DFT results

Within GGA-PBEsol, a neutral Cr vacancy in Zr3Cr2N5 (C2/m) (30-atom cell) is found to have an electronic density of states near the Fermi level (within about 0.4 eV) of 0.257 states/eV per atom, a spin polarization ratio near the Fermi energy of -26.92 %, a total spin moment per cell of 10.29 Bohr magnetons and a highest spin magnetic moment among all atomic sites of 2.101 Bohr magnetons. An Y-on-Ta substitution (site 3 of 3) in 4H(a)-tantalum diselenide (25% Y) was studied in optB88-vdW, where its electronic density of states near the Fermi level (within about 0.4 eV) equals 0.746 states/eV per atom. Ge4Sn (C2/m) was studied in GGA-PBEsol, where its electronic density of states near the Fermi level (within about 0.4 eV) equals 0.065 states/eV per atom. Neutral Te on the As site in La2AsTe (R-3m) (28-atom cell) was studied in r²SCAN, where its electronic density of states near the Fermi level (within about 0.4 eV) equals 0.429 states/eV per atom. Within r²SCAN+D3(BJ), a F-on-B substitution in Pt2B (P63/mmc) (1 in 8) is found to have an electronic density of states near the Fermi level (within about 0.4 eV) of 0.422 states/eV per atom. Within GGA-PBEsol, neutral Ru on the W site in WMoRuRh (Pmmm) (32-atom cell) is found to have an electronic density of states near the Fermi level (within about 0.4 eV) of 0.774 states/eV per atom. Within r²SCAN, a neutral missing Mg atom in MgCu2SbS4 (I-42m) (32-atom cell) is found to have an electronic density of states near the Fermi level (within about 0.4 eV) of 0.230 states/eV per atom. A Ti-on-Nb substitution (next to 2 Au and 12 Nb) in Nb3Au2 (I4/mmm) (1 in 15) was studied in TM, where its electronic density of states near the Fermi level (within about 0.4 eV) equals 0.701 states/eV per atom.